Formula & System & Method & Remark & Electron-impact TICS at 8 eV [Å²] & Electron-impact TICS at 10 eV [Å²] & Electron-impact TICS at 12 eV [Å²] & Electron-impact TICS at 15 eV [Å²] & Electron-impact TICS at 20 eV [Å²] & Electron-impact TICS at 30 eV [Å²] \\
\hline
gaseous BaS & name: barium monosulfide & binary-encounter-Bethe (BEB) theory on Hartree-Fock orbitals with an ωB97M-V threshold & not checked against measurements; too low, as an outer core shell is left out & 2.59 & 5.68 & 8.07 & 10.5 & 12.9 & 14.6 \\
gaseous Fe(CO)3(SMe2) & name: tricarbonyl(dimethyl sulfide)iron & binary-encounter-Bethe (BEB) theory on Hartree-Fock orbitals with an ωB97M-V threshold & not checked against measurements; Hartree-Fock's electronic state may differ from DFT's; a ground state's spin is unsure & 0.260 & 0.717 & 1.21 & 2.21 & 5.20 & 11.1 \\
gaseous SnH2(OMe2) & name: (dimethyl ether)dihydridotin & binary-encounter-Bethe (BEB) theory on Hartree-Fock orbitals with an ωB97M-V threshold & not checked against measurements & 0.0541 & 0.903 & 1.91 & 3.37 & 5.95 & 9.56 \\
gaseous Si(OH)2(OEt) & name: ethoxodihydroxosilicon & binary-encounter-Bethe (BEB) theory on Hartree-Fock orbitals with an ωB97M-V threshold & not checked against measurements & 0.0245 & 0.270 & 0.494 & 1.18 & 3.53 & 7.61 \\
gaseous SnH2(iPr) & name: dihydrido(isopropyl)tin & binary-encounter-Bethe (BEB) theory on Hartree-Fock orbitals with an ωB97M-V threshold & not checked against measurements & 0.0707 & 0.478 & 1.13 & 2.62 & 5.71 & 9.90 \\
gaseous HfF2(NH3) & name: amminedifluorohafnium & binary-encounter-Bethe (BEB) theory on Hartree-Fock orbitals with an ωB97M-V threshold & not checked against measurements; Hartree-Fock's electronic state may differ from DFT's; the spin-orbit correction may lower a closed shell slightly too much & 0.890 & 1.89 & 2.66 & 3.46 & 4.83 & 7.21 \\
gaseous Ni(CO)3(py) & name: tricarbonyl(pyridine)nickel & binary-encounter-Bethe (BEB) theory on Hartree-Fock orbitals with an ωB97M-V threshold & not checked against measurements; its ionization threshold is unsure; Hartree-Fock's electronic state may differ from DFT's & 0.153 & 0.519 & 1.24 & 2.53 & 5.78 & 12.5 \\
gaseous Ni(C2H4)(CO)3 & name: tricarbonyl(ethylene)nickel & binary-encounter-Bethe (BEB) theory on Hartree-Fock orbitals with an ωB97M-V threshold & not checked against measurements; its ionization threshold is unsure; Hartree-Fock's electronic state may differ from DFT's & 0.0200 & 0.187 & 0.505 & 1.20 & 3.22 & 7.86 \\
gaseous Ru(CO)4(OH2) & name: aquatetracarbonylruthenium & binary-encounter-Bethe (BEB) theory on Hartree-Fock orbitals with an ωB97M-V threshold & not checked against measurements; Hartree-Fock's electronic state may differ from DFT's & 0.0317 & 0.547 & 1.21 & 2.34 & 4.74 & 10.1 \\
gaseous SiCpH2 & name: (cyclopentadienyl)dihydridosilicon & binary-encounter-Bethe (BEB) theory on Hartree-Fock orbitals with an ωB97M-V threshold & not checked against measurements & 0.0740 & 0.590 & 1.42 & 3.00 & 6.19 & 10.9 \\
gaseous InMe(NEtMe) & name: (ethylmethylamido)(methyl)indium & binary-encounter-Bethe (BEB) theory on Hartree-Fock orbitals with an ωB97M-V threshold & not checked against measurements & 0.165 & 0.744 & 1.55 & 3.12 & 6.88 & 12.2 \\
gaseous Ru(Me-amd)2 & name: bis(N,N'-dimethylacetamidinato)ruthenium & binary-encounter-Bethe (BEB) theory on Hartree-Fock orbitals with an ωB97M-V threshold & not checked against measurements; Hartree-Fock's electronic state may differ from DFT's & 0.440 & 1.40 & 2.79 & 5.65 & 12.5 & 23.0 \\
gaseous SbI2 & name: antimony diiodide & binary-encounter-Bethe (BEB) theory on Hartree-Fock orbitals with an ωB97M-V threshold & not checked against measurements & 0.0197 & 0.428 & 2.05 & 5.27 & 9.20 & 13.3 \\
gaseous Sc(NH2)2 & name: diamidoscandium & binary-encounter-Bethe (BEB) theory on Hartree-Fock orbitals with an ωB97M-V threshold & not checked against measurements; Hartree-Fock's electronic state may differ from DFT's & 0.789 & 1.38 & 2.19 & 3.39 & 5.34 & 7.73 \\
gaseous TiCl2(NEtMe) & name: dichloro(ethylmethylamido)titanium & binary-encounter-Bethe (BEB) theory on Hartree-Fock orbitals with an ωB97M-V threshold & not checked against measurements; Hartree-Fock's electronic state may differ from DFT's & 0.00939 & 0.206 & 0.480 & 2.22 & 6.53 & 12.7 \\
gaseous YCp2 & name: bis(cyclopentadienyl)yttrium & binary-encounter-Bethe (BEB) theory on Hartree-Fock orbitals with an ωB97M-V threshold & not checked against measurements; Hartree-Fock's electronic state may differ from DFT's & 2.30 & 3.79 & 5.81 & 8.32 & 13.3 & 20.4 \\